Calculated properties

1. monoclinic WTeSe [C2/m], two-dimensional crystal, N = 2 layers: DFT-LDA theoretical band gap 1.1 eV
2. monoclinic scandium indium nitride Sc2InN3 [P21/m]: DFT-LDA volume 11 Å³ per atom
3. monoclinic Bi2InSbTe6 [Cm]: PBE+D3(BJ) (remark: doubtful) density of states within about 0.2 eV of the Fermi level 0.062 states/eV per atom
4. orthorhombic barium titanium tin oxide Ba2TiSnO6 [Amm2], neutral V_{O} center (next to 1 Sn and 1 Ti), supercell of 40 atoms: PBEsol0 theoretical widest gap near the Fermi level 3.139 eV, theoretical gap between filled and empty levels 3.139 eV
5. trigonal ordered Mg0.25Hg0.5Zn0.25S [P3m1]: DFT (PBEsol) lattice constant a 4.020 Å, lattice constant c 13.21 Å, density 5.560 g/cm³, mean distance to the nearest neighbour 2.429 Å, mean distance from Hg to its 4 nearest neighbours 2.525 Å
6. WC-type NbN [P-6m2], neutral O_{i} center, supercell of 36 atoms: PBE+rVV10L density of states within about 0.4 eV of the Fermi level 0.105 states/eV per atom
7. orthorhombic ruthenium iridium oxide RuIr3O8 [Cmmm], neutral V_{O} center (site 2 of 3), 24-atom simulation cell, with respect to the elemental phases: MACE-MPA-0 (machine-learned potential) formation energy 3.8 eV
8. cubic ordered Sn0.5Ge0.5 [F-43m]: DFT (PBEsol) Poisson's ratio (Hill average) 0.253, longitudinal speed of sound in a polycrystal 4.107 km/s, transverse speed of sound in a polycrystal 2.361 km/s, elastic Debye temperature 255.3 K
9. Fe2CuPdN [P4/mmm]: DFT (PBE) (remark: doubtful: the cell and its end members may not have kept one structure) energy of mixing from Cu3PdN and Fe3PdN in the Pm-3m structure 24.27 meV/atom
10. orthorhombic lead aluminum oxide PbAl2O4 [Ama2]: RPBE theoretical widest gap near the Fermi level 4.136 eV, theoretical gap between filled and empty levels 4.136 eV
11. orthorhombic calcium magnesium hydride CaMg3H8 [Immm]: PET-OMat-S (machine-learned potential) volume 12 Å³ per atom
12. (11-20)-oriented CuPt-ordered InAs0.5Sb0.5 surface, film thickness 6.7 Å: DFT (PBEsol) mean distance to the nearest neighbour 2.682 Å, distance between the film's outermost nuclei 5.195 Å, shortest distance between two atoms 2.615 Å
13. (10-10)-oriented wurtzite AlN surface [P63mc], film thickness 13.5 Å: HSE06+D3(BJ)-ATM theoretical smallest direct gap 4.050 eV; vs lab value: bulk AlN (wurtzite, P63mc): band gap 6.23 eV (direct)
14. Y3AlO6 [Cmc21]: SevenNet-0 (machine-learned potential) formation energy -3.5 eV per atom
15. GaP [R-3m], (0001) surface, 12.6 Å film: DFT (PBE) (remark: doubtful: it includes the strain energy of another functional's geometry) surface energy 1.5 J/m²; vs lab value: GaP (zinc-blende, F-43m): surface energy 1.9 J/m² ((110) face)
16. CrSBr [Pmmn], sheet, 2 layers: HSE06 hybrid DFT ionization energy 6.9 eV
17. (110)-oriented cubic calcium magnesium germanide CaMgGe surface [F-43m], film thickness 19.2 Å: r2SCAN meta-GGA ionization energy 3.7 eV
18. monoclinic K-La-Al compound KLaAl8 [C2/m]: DFT (PBE) density of states within about 0.4 eV of the Fermi level 0.339 states/eV per atom
19. rutile GeO2 [P42/mnm], neutral H interstitial, 24-atom cell, O-rich: r2SCAN+rVV10 (remark: doubtful: it includes the strain energy of another functional's geometry) formation energy 2.3 eV
20. (110)-oriented tetragonal ordered Mg0.5Zn0.5O surface [P4/mmm], film thickness 6.3 Å: DFT (PBEsol) ionization energy 4.4 eV
21. lanthanum nickel silicide LaNi2Si2, (100)-oriented film, around 8 Å in thickness, indices relative to the ordered structure's axes, outermost La exchanged for Y: DFT (PBE) density of states within about 0.2 eV of the Fermi level 0.702 states/eV per atom
22. cubic Cs2PbGeCl6 [Fm-3m]: DFT (PBE) formation energy -1.5 eV per atom
23. wurtzite GaAs [P63mc], (11-20) surface, 12.0 Å film: PBE+D3 electron affinity 3.7 eV; vs lab value: GaAs (cubic, F-43m): electron affinity 4.07 eV
24. Ca3NAs [Pnma]: DFT (PBE) formation energy -1.1 eV per atom